Calculated properties

Within PET-MAD-S 1.6 (machine-learned potential), the (100) surface of TiPtSi2 (Pmn21) (8.0 Å film) is found to have a surface energy σ of 1.35 J/m2.
Hg substituting for Cd in Li2CdPb (Fm-3m) (1 in 8) was studied in SevenNet-l3i5 (machine-learned potential), where its substitution energy E_sub equals -0.07 eV.
Within HSE, the (100) surface plane of Al₃As₂Sb (Imm2) (10.3 Å thick) is found to have an electron affinity of 4.35 eV.
Within MACE-MPA-0 (machine-learned potential), the (11-20) surface of NiAs-type NiBi (P63/mmc) (10.3 Å film) is found to have a surface energy σ of 0.80 J/m2.
Within GGA-PBEsol, ordered CdS₀.₂₅Se₀.₂₅Te₀.₅ (R3m) is found to have a calculated energy of the lowest unoccupied state relative to the highest occupied state of 0.000 eV.
Mg₂NiZnSn₂ intermetallic (R3m) was studied in GGA-PBEsol, where its near-Fermi-level density of states (DOS, window half-width ≈ 0.2 eV) equals 0.376 states/eV per atom.
Within GGA-PBE, Sn substituting for In in InN (F-43m) (1 in 16) is found to have a lattice parameter a of 5.058 angstrom, an average bond length at the dopant site (4 nearest neighbors) of 2.123 angstrom and an atomic volume change ΔΩ/Ω_0 of 0.325 %.
Within PBE+D3(BJ), NaLiH₈N₆C₆O₈ (P1) is found to have a volume of 9.5 Å³/atom.